Computed values

* Ba2BiAlTe5 (#36): r2SCAN shifted to the HSE06 gap with spin–orbit coupling refractive index for 589 nm light polarised parallel to the a-axis 3.51, nb(589 nm) 3.55, refractive index at 589 nm for light polarized along c 3.65
* KPb2ScCl8 (P2/m): r2SCAN+rVV10 shifted to the HSE06 gap refractive index n for 589 nm light polarised at 35° to the c axis 1.90, refractive index at 589 nm in a direction 36° from the a axis 1.94, nb(589 nm) 1.94
* Sr3MgSi2O8 (#164): r2SCAN shifted to the HSE06 gap index of refraction at 589 nm for light polarized perpendicular to the c-axis 1.73, refractive index at 589 nm for light polarized along c 1.76
* KLiSnF6 (#163): r2SCAN shifted to the HSE06 gap index of refraction at 589 nm for light polarized perpendicular to the c-axis 1.39, refractive index at 589 nm for light polarized along c 1.38
* Li2LaAcF8 (I-4): r2SCAN shifted to the HSE06 gap index of refraction at 589 nm for light polarized perpendicular to the c-axis 1.49, refractive index at 589 nm for light polarized along c 1.51
* GdBe3As3 (#148): r2SCAN shifted to the HSE06 gap index of refraction at 589 nm for light polarized perpendicular to the c-axis 4.17, refractive index at 589 nm for light polarized along c 5.03
* In3CrO6 (#14): r2SCAN+U shifted to the HSE06 gap refractive index n for 589 nm light polarised at 20° to the c axis 2.16, refractive index at 589 nm in a direction 14° from the a axis 2.18, nb(589 nm) 2.20
* Rb3MnH8 (#186): r2SCAN shifted to the HSE06 gap index of refraction at 589 nm for light polarized perpendicular to the c-axis 1.72, refractive index at 589 nm for light polarized along c 1.73
* C10H14N4O4S (#43): r2SCAN+rVV10 shifted to the HSE06 gap refractive index for 589 nm light polarised parallel to the a-axis 1.70, nb(589 nm) 1.84, refractive index at 589 nm for light polarized along c 1.74
* LiNpSe2 (#166): r2SCAN shifted to the HSE06 gap index of refraction at 589 nm for light polarized perpendicular to the c-axis 3.27, refractive index at 589 nm for light polarized along c 2.57
* vivianite (Fe3(PO4)2·8H2O): r2SCAN+U+rVV10 shifted to the HSE06 gap refractive index at 589 nm in a direction 18° from the a axis 1.63, nb(589 nm) 1.64, refractive index n for 589 nm light polarised at 32° to the c axis 1.67 [experimental value: refractive index 1.579]
* Ag2SbPS4 (Cm): r2SCAN shifted to the HSE06 gap n (λ = 589 nm, E nearly ⊥ bc) 3.14, nb(589 nm) 3.16, refractive index n for 589 nm light polarised at 9° to the c axis 3.77
* KPHSe3 (#12): r2SCAN+rVV10 shifted to the HSE06 gap nb(589 nm) 2.49, index of refraction at 589 nm for light polarized perpendicular to the ab-plane 2.59, refractive index for 589 nm light polarised parallel to the a-axis 2.64
* Cs2GaH3P4O14 (#14): r2SCAN shifted to the HSE06 gap refractive index at 589 nm in a direction 39° from the a axis 1.56, nb(589 nm) 1.57, refractive index n for 589 nm light polarised at 49° to the c axis 1.58
* ZnSb2Te (#160): r2SCAN+rVV10 shifted to the HSE06 gap index of refraction at 589 nm for light polarized perpendicular to the c-axis 4.38, refractive index at 589 nm for light polarized along c 4.66
* MgNi2(SeO3)2Cl2 (C2/m): r2SCAN+U shifted to the HSE06 gap refractive index n for 589 nm light polarised at 13° to the c axis 1.90, nb(589 nm) 1.92, refractive index at 589 nm in a direction 15° from the a axis 2.00